With DFT-r2SCAN, we obtain for Zn4Ga5Al2 in Immm a maximum ρλ over the transport axes of 15.3 ×10⁻¹⁶ Ω m².
With DFT-r2SCAN, we obtain for Sr2Cu4As3P in P-4m2, tetragonal a maximum ρλ over the transport axes of 58.3 ×10⁻¹⁶ Ω m².
With DFT-r2SCAN, we obtain for Hf2In5 in P4/mbm, tetragonal a maximum ρλ over the transport axes of 49.7 ×10⁻¹⁶ Ω m².
With DFT-r2SCAN, we obtain for MnNiAl2 in P4/mmm, tetragonal a maximum ρλ over the transport axes of 9.87 ×10⁻¹⁶ Ω m² and a transport spin polarization P_t of 35 %.